Computed values

Formula, Symmetry, Case, Theory, Remark, Result
NbGaF6, P312, "+1.6% biaxial strain in the (0001) plane, other dimensions held", rMS-RPBEl, -, "strain energy per atom -0.560 meV/atom; average in-plane normal stress (+ tensile, − compressive) 0.184 GPa"
SnNb₂O₆ (tin niobium oxide), "C2/c, no. 15", "uniaxial strain ∥ [100]: -3.6%, transverse dimensions constant", DFT (PBEsol), without LO-TO splitting, maximum zone-center phonon frequency (no LO-TO splitting) 890 cm^-1
Y2GeSi2, Immm, -, HSE06 hybrid DFT, -, Debye temperature ΘD from the average sound velocity 413.7 K
TiMoNbIr, F-43m, on the lattice of TiTaNbIr, r2SCAN meta-GGA, -, EPC constant λ 0.525; electron mean free path at 300 K 8.357 nm
RbGaGeBr2Cl4, C2, -, SCAN+rVV10, doubtful: the cell and its end members may not have kept one structure, mixing energy relative to RbGaGeBr₆ and RbGaGeCl₆ in the P312 structure -3.852 meV/atom
Mg₂PbGePAs₃, "P1, no. 1", -, HSE06 hybrid DFT, -, calculated minimum vertical band gap 1.130 eV
BaYNO, P4/mmm, -, TM, -, volume per atom 18.0 Å^3/atom
intermetallic LaRu₂Ga₂, "I4/mmm, no. 139", -, HSE06 hybrid DFT, -, calculated electronic band gap 0.00 eV